Calculated properties

## Al3PAs2 (P3m1)
PBE0@PBE results
calculated band gap: 2.67 eV